When the etch step (*Si)3SiCl + Cl(g) → (*Si)2SiCl2 + *Si• (Cl• breaking the Si-Si back bond) on mono-Cl-terminated Si(111), one Cl per top-layer Si (A = 1.15 nm² per surface cell) is calculated with RPBE//r²SCAN+rVV10 (remark: r2SCAN+rVV10 missed its lab check on barriers; its electronic state is in doubt; semilocal DFT tends to lower or remove radicals' barriers; the etchant has already bound at the start; the saddle covers only part of the step; the saddle may be that of another motion), the reverse reaction barrier is -0.05 eV.
We ran HSE06 on missing O atom near the interface of an Al$_2$SiO$_5$ film on GaN(0001) (5.0 Å into the amorphous Al2SiO5 from interface 1, the Ga face, (0001), of GaN against Al2SiO5, total charge +1, reaction: H in the O vacancy → the vacancy + H on a nearby anion) (remark: one path at one site in one model; the products have a lower arrangement; not checked against measurements) and found that its E$_a$,rev is 0.45 eV and its reaction energy (negative = exothermic) is 1.95 eV.
We ran HISS on an O-vacancy defect near the SiO$_2$/Si(001) interface, structure 2 (1.4 Å into the amorphous SiO2 from interface 1, total charge 0, reaction: Si-Si + H2O → Si-OH + H-Si) (remark: one path at one site in one model; not checked against measurements) and found that its E$_a$,rev is 2.48 eV.
We ran HSE06-D3(BJ)//r²SCAN+rVV10 on the ligand transfer O* + SF4 → O-SF3* + F*, which hands F to a top Si atom (originally bonded to 4 O) on amorphous SiO$_2$ with 1.4 free OH groups per square nanometre (A = 1.45 nm² per surface cell) (remark: not checked against measurements; one patch of a glass that a learned potential made; other bonds change too; the site is in a strained three-membered ring; the surface is metastable, as it has a lower form) and found that its reverse reaction barrier is 1.99 eV.
When the reaction O-GaMe2* + O → O-GaMe(CH2)* + OH (hydrogen abstraction by a radical; following O-H* + GaMe3 → O-GaMe2* + CH4; the grafted Ga is bonded to one O and one OH of the surface) on hydroxylated β-Ga$_2$O$_3$(010) with 5.8 terminal and 5.8 bridging OH/nm² (lateral cell area of 1.37 nm²) is calculated with RPBE//r²SCAN+rVV10 (remark: not checked against measurements; a spin crossing wasn't calculated; its electronic state is in doubt), the E$_a$,rev (from adsorbed products) is 0.56 eV and the E$_a$,overall incl. desorption (largest energy increase from any state to a later one) is 0.38 eV.
We ran HSE06 on a •N≡Ga3 center near the interface of Al$_2$O$_3$ on GaN(0001) (1.1 Å into the GaN from interface 2, the N face, (000-1), of GaN against Al2O3, total charge +1, reaction: among the atoms of N-H + H on an anion, a step that breaks N-H and O-H and forms N-H, Al-O and O-H) (remark: one path at one site in one model; a more direct path may be much lower; not checked against measurements) and found that its E$_a$,rev is 1.84 eV.
When the reaction AsH2* + H* → AsH* + H2(g) (elimination from an adsorbed fragment; the group's H leaves with the other site's H) at a threefold atom at the trench's edge and the dimer atom that it bears (Ga-AsH2 and As-H) on β2(2×4) GaAs (001) slab with an otherwise bare surface (lateral cell area of 2.55 nm²) is calculated with RPBE//r²SCAN+rVV10 (remark: not checked against measurements; the path's product lies well above the lowest), the E$_a$,rev (from adsorbed products) is 0.15 eV.
We ran HISS on non-defect O atom near the interface of a-In$_3$GaZn$_2$O$_8$ with an a-HfO$_2$ overlayer (0.4 Å into the amorphous HfO2 from interface 1, total charge +1, reaction: O-H → H on another O, sought towards the channel's middle) (remark: one path at one site in one model; not checked against measurements) and found that its E$_a$,rev is 0.44 eV.
We ran r2SCAN on oxygen vacancy near the a-HfO$_2$/a-SiO$_2$ interface (2.0 Å into the amorphous HfO2 from interface 1, total charge +1, reaction: H in the O vacancy → the vacancy + H on a nearby anion) (remark: one path at one site in one model; the products have a lower arrangement; not checked against measurements) and found that its E$_a$,rev is 0.30 eV and its reaction energy (negative = exothermic) is 2.59 eV.
We ran ωB97M-V//r²SCAN+rVV10 on the etch step *GaCl + HCl(g) → *GaCl-Cl + H (on 1 N) (HCl splitting its H-Cl bond) on GaN(0001), with three Cl for every four top Ga atoms (initial first coordination shell of one N: four Ga neighbors at 1.93, 1.94, 1.95, 1.98 Å, in-plane cell area 1.05 nm²) (remark: not checked against measurements; a higher saddle may lie on the way; a lower path may exist; the polar slab has an unscreened field; the saddle covers only a later part of the step; the saddle covers only part of the step) and found that its reverse reaction barrier is 1.13 eV.
We ran r²SCAN+rVV10 on a Si dangling bond (backed by two Si and one Ge, a centre of the Pb family) near the interface of SiO$_2$ on strained Si$_{0.75}$Ge$_{0.25}$(001), lattice-matched in-plane to Si (0.9 Å into the Si0.75Ge0.25 from interface 1, total charge 0, reaction: Si-H + H2O → Si-OH + H2) (remark: one path at one site in one model; an end point may not be fully relaxed; not checked against measurements) and found that its E$_a$,rev is 1.80 eV.
We ran HSE06-D3(BJ)//r²SCAN+rVV10 on the etch step *HfBr2 + HBr(g) → *HfBr2-Br + H (on 1 O) (HBr splitting its H-Br bond; once the site has reacted with 2 HBr) on bare amorphous HfO2 (1.19 nm² cell) (remark: not checked against measurements; a barrierless path may exist; a higher saddle may lie on the way; one patch of a glass that a learned potential made; other bonds change too; the product isn't quite the equation's) and found that its reverse reaction barrier is 1.49 eV.
We ran rev-vdW-DF2//r²SCAN+rVV10 on the etch step *Al + *OH + HF(g) + HF(g) → *Al-F + HF(g) + H2O(g) (HF turning OH into H2O, with a second HF as the proton's relay) on AlN(0001), with OH on three in four of the top Al atoms and H2O on the rest (1.00 nm² cell) (remark: not checked against measurements; a higher saddle may lie on the way; other bonds change too; the polar slab has an unscreened field; the saddle covers only a later part of the step; the saddle covers only part of the step; the surface is metastable, as it has a lower form) and found that its E$_a$,rev (from adsorbed products) is 0.70 eV.
When the etch step *Zn + *OH + HF(g) → *Zn-F + H2O(g) (HF turning OH into H2O, with its F going to Zn; once the site has reacted with 1 HF) on clean surface of amorphous InGaZnO$_4$ (A = 1.16 nm² per surface cell) is calculated with ωB97M-V//r²SCAN+rVV10 (remark: not checked against measurements; a barrierless path may exist; one patch of a glass that a learned potential made; other bonds change too; the saddle may be that of another motion), the reverse activation barrier relative to the adsorbed products is 1.41 eV and the E$_a$,overall (largest rise from any state to a later one, incl. desorption) is 1.84 eV.
We ran HSE06 on an O vacancy near the interface of amorphous HfO2 on amorphous In2O3 (6.5 Å into the amorphous In2O3 from interface 1, total charge 0, reaction: the O vacancy + H2 → 2 H on its cations) (remark: one path at one site in one model; an end point may not be fully relaxed; more than one step, with one saddle converged; the path dips below its end; not checked against measurements) and found that its E$_a$,rev is 0.79 eV.
When oxygen vacancy near the a-HfO$_2$/a-InGaZn$_4$O$_7$ interface (0.8 Å into the amorphous HfO2 from interface 2, total charge +2, reaction: H in the O vacancy + H on a nearby anion → the vacancy + H2) is calculated with r2SCAN (remark: one path at one site in one model; the products have a lower arrangement; not checked against measurements), the E$_a$,rev is 0.11 eV.
When an O vacancy near the interface of amorphous SiO2 on amorphous InGaZnO4 (model 2) (1.8 Å into the amorphous SiO2 from interface 1, total charge +1, reaction: among the atoms of Si-H-Si, a step that breaks In-O, In-O, Zn-O, O-Si and Si-H and forms In-O, In-O, Si-Si and O-H) is calculated with HISS (remark: one path at one site in one model; a more direct path may be much lower; more than one step, with one saddle converged; the products have a lower arrangement; not checked against measurements), the E$_a$,rev is 1.76 eV.
When threefold-coordinated Si atom bonded to two Si and one O, close to the interface of HfO$_2$/SiO$_2$ on Si(001) (0.6 Å into the Si from interface 1, the upper (001) face of Si against SiO2, total charge 0, reaction: Si-H + HCl → Si-Cl + H2) is calculated with HISS (remark: one path at one site in one model; the products have a lower arrangement; not checked against measurements), the E$_a$,rev is 1.94 eV and the reaction energy (negative = exothermic) is 0.74 eV.
When a regular Al-O bond near the interface of amorphous Al$_2$O$_3$ on bixbyite In$_2$O$_3$(001) (2.0 Å into the amorphous Al2O3 from interface 2, total charge 0, reaction: Al-O + H2 → Al-H + H-O) is calculated with r2SCAN (remark: one path at one site in one model; may include a change elsewhere in the stack; an end point may not be fully relaxed; not checked against measurements), the E$_a$,rev is 0.58 eV.
When the etch step *OH + *OH → *O + H2O(g) (H2O forming from OH and a neighbouring OH; once the site has reacted with 2 HBr) on adsorbate-free α-Al$_2$O$_3$(0001) (1.37 nm² slab model) is calculated with HSE06-D3(BJ)//r²SCAN+rVV10 (remark: not checked against measurements; the initial surface may have a lower form; the product is barely a minimum), the E$_a$,rev (from adsorbed products) is 0.04 eV.
We ran rev-vdW-DF2//r²SCAN+rVV10 on the etch step (*Ge)GeF3 + HF(g) → *GeH + GeF4(g) (HF breaking the last Ge-Ge back bond; once the site has reacted with 2 HF) on H/Ge(100)-(2×1) with H-Ge-Ge-H dimers (1.28 nm² slab model) (remark: r2SCAN+rVV10 missed its lab check on barriers; a lower path may exist; may include the relief of strain in an etched pit) and found that its E$_a$,rev (from adsorbed products) is 1.05 eV.
When a C dangling bond on a top-layer C_Si antisite back-bonded to three C atoms near the polar-face SiO$_2$/4H-SiC interface (model 4) (0.9 Å into the 4H-SiC from interface 1, the Si face, (0001), of 4H-SiC against SiO2, total charge +1, reaction: C-H + H on an anion → bare C + H2) is calculated with HSE06 (remark: one path at one site in one model; this method missed its lab check), the E$_a$,rev is 0.96 eV.
We ran RPBE//r²SCAN+rVV10 on the etch step *Ru + *Br → RuBr(g) (the Ru is an adatom, and takes Br from the terrace) on Ru(0001) at a terrace loading of 1.0 Br/nm² (A = 1.01 nm² per surface cell) (remark: not checked against measurements; a structure isn't fully relaxed; its electronic state is in doubt) and found that its reverse activation barrier relative to the adsorbed products is 0.08 eV.
We ran r2SCAN on regular zinc-oxygen bond near the interface of amorphous HfO$_2$ on amorphous InGaZnO$_4$ (0.4 Å into the amorphous HfO2 from interface 1, total charge 0, reaction: Zn-O + H2 → Zn-H + H-O) (remark: one path at one site in one model; the products have a lower arrangement; not checked against measurements) and found that its E$_a$,rev is 0.38 eV.
When the reaction C3H8(g) → CH(CH3)2* + H* (dissociative adsorption) at two neighbouring atoms of a step's edge (bare Si and bare Si) on stepped (000-1) surface of 4H-SiC (bilayer step height), all other surface sites capped by H (lateral cell area of 2.62 nm²) is calculated with RPBE//r²SCAN+rVV10 (remark: r2SCAN+rVV10 missed its lab check on barriers; a spin crossing wasn't calculated), the E$_a$,rev is 2.86 eV.
We ran HSE06 on trivalent Ge center back-bonded to two Ge atoms and one O atom near the Ge(001)/Al$_2$O$_3$ interface (0.3 Å into the Ge from interface 2, the lower (001) face of Ge against Al2O3, total charge +1, reaction: Ge-H + H on an anion → bare Ge + H2) (remark: one path at one site in one model; the atom ends bonded to another, not bare; not checked against measurements) and found that its E$_a$,rev is 0.20 eV and its reaction energy (negative = exothermic) is 1.20 eV.
When a dangling bond of N3≡Ga• type near the SiO$_2$ interface with both polar faces of GaN (0.7 Å into the GaN from interface 1, the Ga face, (0001), of GaN against SiO2, total charge 0, reaction: among the atoms of Ga• + HCl, a step that breaks O-H and forms Ga-Cl) is calculated with LC-ωPBE (remark: one path at one site in one model; a more direct path may be much lower; an end point may not be fully relaxed; the end is hardly a minimum; the products have a lower arrangement; no saddle lies above both ends; not checked against measurements), the E$_a$,rev is 0.00 eV.
We ran HSE06-D3(BJ)//r²SCAN+rVV10 on the etch step (*Ge)(*GeH)(*Si)SiF + HF(g) + H2O(g) → (*GeH)(*Si)SiF2 + *GeH + H2O(g) (HF breaking the Si-Ge back bond, with H2O as the proton's relay) on (2×1)-reconstructed Si$_{0.5}$Ge$_{0.5}$(100) surface with each dimer atom terminated by one hydrogen atom (reactant geometry at Si: r(Si–F) = 1.61, r(Si–Si) = 2.36, r(Si–Ge) = 2.39 and 2.46 Å, scissile bond 2.39 Å, A$_{cell}$ = 1.22 nm²) (remark: r2SCAN+rVV10 missed its lab check on barriers; a higher saddle may lie on the way; one random arrangement of the alloy; the saddle covers only a later part of the step; the saddle covers only part of the step) and found that its E$_a$,rev (from adsorbed products) is 1.24 eV.
When Si dangling bond back-bonded to two N and one O near the Si$_4$O$_5$N$_2$/Si(001) interface (4.1 Å into the amorphous Si4O5N2 from interface 1, total charge 0, reaction: Si-F + H2O → Si-OH + HF) is calculated with r²SCAN+rVV10 (remark: one path at one site in one model; an end point may not be fully relaxed; the path dips below its end; the products have a lower arrangement; not checked against measurements), the E$_a$,rev is 0.86 eV and the reaction energy (negative = exothermic) is 0.87 eV.
We ran r2SCAN on oxygen vacancy near the a-Al$_2$O$_3$/a-InGaZn$_4$O$_7$ interface (6.7 Å into the amorphous InGaZn4O7 from interface 2, total charge +1, reaction: H in the O vacancy → the vacancy + H on a nearby anion) (remark: one path at one site in one model; the products have a lower arrangement; not checked against measurements) and found that its E$_a$,rev is 1.56 eV and its reaction energy (negative = exothermic) is -0.22 eV.
When oxygen vacancy near the a-Al$_2$O$_3$/a-InGa$_3$Zn$_2$O$_8$ interface (5.2 Å into the amorphous Al2O3 from interface 1, total charge +2, reaction: H in the O vacancy + H on a nearby anion → the vacancy + H2) is calculated with r2SCAN (remark: one path at one site in one model; the H2 is bound to the site; the products have a lower arrangement; not checked against measurements), the E$_a$,rev is 0.10 eV.
We ran RPBE//r²SCAN+rVV10 on the ligand transfer F* + Sn(acac)2 → acac* + SnF(acac), which hands acac to a top Al atom (originally bonded to 5 F) on fivefold-coordinated site on the α-AlF$_3$ (01-12) surface (A = 1.92 nm² per surface cell) (remark: r2SCAN+rVV10 missed its lab check on barriers; a higher saddle may lie on the way; a lower path may exist; the saddle covers only a later part of the step; the saddle covers only part of the step; the saddle may be that of another motion) and found that its reverse activation barrier relative to the adsorbed products is 0.57 eV.